{"formula": "ordered SnS0.2Te0.8", "sg": "R3m, no. 160", "case": "+1% isotropic strain within the (11-20) plane", "xc": "DFT-r2SCAN", "strain-induced change in total energy [meV atom⁻¹]": 1.129, "mean in-plane stress σ∥ (positive = tensile) [GPa]": 0.576}
{"formula": "Al2NiRu2", "sg": "I4mm, no. 107", "case": "uniaxial strain ε = -1.2% along [001]", "xc": "PET-OMat-S (machine-learned potential)", "strain-induced change in total energy [meV atom⁻¹]": 0.880, "σ_uniaxial (tensile > 0) [GPa]": -1.743}
{"formula": "NbP2", "sg": "C2/m", "case": "+3% biaxial strain in the (001) plane, other dimensions held", "xc": "N12", "strain-induced change in total energy [meV atom⁻¹]": 33.16, "mean in-plane stress σ∥ (positive = tensile) [GPa]": 11.44}
{"formula": "Co4Ni", "sg": "Immm, no. 71", "case": "-2% isotropic strain within the (100) plane", "xc": "EAM (force field)", "strain-induced change in total energy [meV atom⁻¹]": 9.062, "mean in-plane stress σ∥ (positive = tensile) [GPa]": -5.787}
{"formula": "ordered MgAs0.5P3.5", "sg": "P1, no. 1", "case": "ε = -3% along [001], all other strain components zero", "xc": "DFT-r2SCAN", "strain-induced change in total energy [meV atom⁻¹]": 8.323, "σ_uniaxial (tensile > 0) [GPa]": -4.458}
{"formula": "ordered Sn0.5Ge0.5Se", "sg": "C2/m, no. 12", "case": "uniaxial strain ε = -1% along [0001]", "xc": "PET-MAD-S 1.6 (machine-learned potential)", "strain-induced change in total energy [meV atom⁻¹]": 0.391, "σ_uniaxial (tensile > 0) [GPa]": -0.511}
{"formula": "Mn2MoN", "sg": "R3m, no. 160", "case": "-2% isotropic strain within the (11-20) plane", "xc": "CHGNet 0.3.0 (machine-learned potential)", "strain-induced change in total energy [meV atom⁻¹]": 5.877, "mean in-plane stress σ∥ (positive = tensile) [GPa]": -3.952}
{"formula": "Nb5V2", "sg": "I4/mmm", "case": "-3.6% biaxial strain in the (001) plane, other dimensions held", "xc": "DFT-r2SCAN", "strain-induced change in total energy [meV atom⁻¹]": 59.57, "mean in-plane stress σ∥ (positive = tensile) [GPa]": -16.77}
{"formula": "ordered Sn0.8Ge0.2Te", "sg": "I4, no. 79", "case": "+1% isotropic strain within the (001) plane", "xc": "PET-OMAD-S (machine-learned potential)", "strain-induced change in total energy [meV atom⁻¹]": 2.212, "mean in-plane stress σ∥ (positive = tensile) [GPa]": 1.153}
{"formula": "Ir3Sc2Ti2", "sg": "R-3m, no. 166", "case": "uniaxial strain ε = -1.5% along [1-100]", "xc": "PET-MAD-S 1.6 (machine-learned potential)", "strain-induced change in total energy [meV atom⁻¹]": 1.766, "σ_uniaxial (tensile > 0) [GPa]": -2.303}
{"formula": "zircon-type scandium vanadate", "case": "-1.5% isotropic strain within the (110) plane", "xc": "DFT-r2SCAN", "strain-induced change in total energy [meV atom⁻¹]": 4.087, "mean in-plane stress σ∥ (positive = tensile) [GPa]": -3.505}
{"formula": "Mg2AgF5", "sg": "Cmcm", "case": "+2% biaxial strain in the (001) plane, other dimensions held", "xc": "r2SCAN+D4", "strain-induced change in total energy [meV atom⁻¹]": 5.425, "mean in-plane stress σ∥ (positive = tensile) [GPa]": 3.399}
{"formula": "Sr3Ga2Cu2O5Se2", "sg": "I4/mmm", "case": "+0.5% uniaxial strain along [100]", "xc": "DFT-PBEsol", "strain-induced change in total energy [meV atom⁻¹]": 0.100, "σ_uniaxial (tensile > 0) [GPa]": 0.479}
{"formula": "Pd3Si4", "sg": "C2/m, no. 12", "case": "+3% isotropic strain within the (100) plane", "xc": "SevenNet-0 (machine-learned potential)", "strain-induced change in total energy [meV atom⁻¹]": 9.318, "mean in-plane stress σ∥ (positive = tensile) [GPa]": 3.089}
{"formula": "N-niobium(V) oxide", "case": "+2% isotropic strain within the (001) plane", "xc": "DFT-PBEsol", "strain-induced change in total energy [meV atom⁻¹]": 13.58, "mean in-plane stress σ∥ (positive = tensile) [GPa]": 7.452, "hole effective mass mh* harmonically averaged over directions [m₀]": 7.779}
{"formula": "Nb5Ta2", "sg": "I4/mmm, no. 139", "case": "+2% (001) biaxial strain, out-of-plane dimension fixed", "xc": "PET-MAD-S 1.6 (machine-learned potential)", "strain-induced change in total energy [meV atom⁻¹]": 11.01, "mean in-plane stress σ∥ (positive = tensile) [GPa]": 4.794}